{"formula": "Ta2Tl2CS2", "sg": "R-3m", "case": "(0001) surface", "xc": "r2SCAN+rVV10", "surface energy [J/m2]": 0.3}
{"formula": "CaNd3Sc4Te8", "sg": "R-3m, #166", "case": "(12-32) slab", "xc": "r2SCAN", "surface energy [J/m2]": 0.6}
{"formula": "CdSnP8", "sg": "P-1, #2", "case": "(1-11) slab", "xc": "r2SCAN", "surface energy [J/m2]": 0.3}
{"formula": "Ti6PbTe", "sg": "Pm-3, #200", "case": "(201) slab", "xc": "r2SCAN+rVV10", "surface energy [J/m2]": 1.6}
{"formula": "spinel ZnGa2O4", "case": "(110) slab", "xc": "r2SCAN", "surface energy [J/m2]": 1.7}
{"formula": "SmAc3Be4O10", "sg": "P1", "case": "(011) surface", "xc": "r2SCAN", "surface energy [J/m2]": 1.2}
{"formula": "SbPo2Te2", "sg": "R-3m, #166", "case": "(01-15) slab", "xc": "r2SCAN+rVV10", "surface energy [J/m2]": 0.3}
{"formula": "Ba2SnSbO6", "sg": "I4/mmm, #139", "case": "(110) slab", "xc": "r2SCAN+rVV10", "surface energy [J/m2]": 1.0}
{"formula": "ZnIn2Ga2As4Te", "sg": "R3m", "case": "(11-26) surface", "xc": "r2SCAN+rVV10", "surface energy [J/m2]": 0.8}
{"formula": "Ag3Ge5P6", "sg": "I-43m, #217", "case": "(211) slab", "xc": "r2SCAN+rVV10", "remark": "may be polar", "surface energy [J/m2]": 1.1}
{"formula": "YAg2Zn2(AsO4)3", "sg": "I41/acd, #142", "case": "(110) slab", "xc": "r2SCAN", "surface energy [J/m2]": 0.8}
{"formula": "PmCu2BS4", "sg": "Ama2", "case": "(010) surface", "xc": "r2SCAN", "surface energy [J/m2]": 0.5}
{"formula": "SnO", "sg": "P31c, #159", "case": "(10-11) slab", "xc": "r2SCAN+rVV10", "surface energy [J/m2]": 0.6}
{"formula": "Pt3Te4", "sg": "R3m, #160", "case": "(0001) slab", "xc": "r2SCAN+rVV10", "surface energy [J/m2]": 0.2}
{"formula": "ScGa3H", "sg": "Pm-3m, #221", "case": "(211) slab", "xc": "r2SCAN", "surface energy [J/m2]": 0.5}
{"formula": "CuGaSi2P4", "sg": "I-4, #82", "case": "(102) slab", "xc": "r2SCAN", "remark": "may be polar", "surface energy [J/m2]": 1.1}